RuCo7 (Pmmm)
functional: DFT-r2SCAN
ρ: 9.400 g/cm3
mean distance to the closest neighbouring atom: 2.483 Å
lattice parameter a: 2.526 Å
lattice constant b: 5.070 Å
lattice constant c: 7.085 Å
mean bond length between the Ru site and its 12 nearest neighbours: 2.558 Å

ordered Ga0.5Al0.5Te (P-6m2)
functional: DFT (LDA)
remark: without LO-TO splitting
highest Γ-point phonon frequency: 436 cm-1

Al3PSeS2 (Cm)
functional: r2SCAN+rVV10
mean bond length between the P site and its 4 nearest neighbours: 2.541 Å

ordered Sn0.5Ge0.5Se0.5Te0.5 (Pmmm), under 2 GPa
functional: DFT-PBEsol
average volume per atom: 25.6 A^3/atom

Al3Ga3ScN7 (Cm), -1.5% [010] uniaxial strain
functional: DFT-r2SCAN
electron band mass: 0.29 m_0

Cd2Zn2Se3Te (C2)
functional: DFT-r2SCAN
average volume per atom: 27.0 A^3/atom

Hg2Cd5Se7 (R3m)
functional: AM05
remark: doubtful: the gap is so narrow that the bands may be crossed or inverted
calculated band gap: 0.09 eV

Ge2HgS2Te (P-3m1), under 4.5 GPa
functional: DFT-r2SCAN
change in cell volume: -5.911 %

Al2NiRu (P4/mmm), +3% biaxial strain in (100), no Poisson relaxation
functional: v2-sregTM
N(E) within ~0.2 eV of E_F: 0.247 states/eV per atom
⟨v_F⟩: 5.873 10⁵ m/s

NbScCaBaO6 (R3)
functional: SOGGA
remark: doubtful
electron band mass: 1.52 m_0

PtPd2Y3Li3Si3 (Imm2)
functional: revTPSS
calculated band gap: 0.61 eV

VRu2Ga (P42/mmc)
functional: vdW-DF-cx
remark: doubtful: it includes the strain energy of another functional's geometry
E_form: -0.39 eV atom⁻¹

RuOCl2 (Immm), under 6 GPa
functional: vdW-DF2
N(E) within ~0.2 eV of E_F: 0.275 states/eV per atom
⟨v_F⟩: 6.532 10⁵ m/s

Hf4Ba5O13 (I4/mmm), -2% [001] uniaxial strain
functional: CHGNet 0.3.0 (machine-learned potential)
average volume per atom: 15.5 A^3/atom

Ti2SrPbO6 (I-42m), under 4 GPa
functional: MACE-MPA-0 (machine-learned potential)
average volume per atom: 12.1 A^3/atom

HgSnPb2Se4 (P2/m)
functional: MACE-MPA-0 (machine-learned potential)
compression modulus: 46 GPa